formula & space group & case & method & remark & result \\
\hline
MgVO3 & #63 & iron replacing vanadium (Fe_V), 1 of 8 replaced & PBEsol & - & net spin magnetisation per cell 11 μB; max. atomic spin moment ms 3.538 μB \\
Y8CP3Se3 & R-3m & - & SCAN+rVV10 & - & average DOS within approximately ±0.4 eV of the Fermi level 0.450 states/eV per atom \\
SrRu2O6 & #162 & iridium replacing ruthenium (Ir_Ru), 1 of 6 replaced & LDA & doubtful & net spin magnetisation per cell 0.001 μB; max. atomic spin moment ms 0.000 μB \\
HfMn4As2 & P42/mnm & (100) surface, 10.4 Å film & mBEEF & - & average DOS within approximately ±0.2 eV of the Fermi level 0.732 states/eV per atom; DOS spin polarization near EF -12.14 %; max. atomic spin moment ms 3.864 μB \\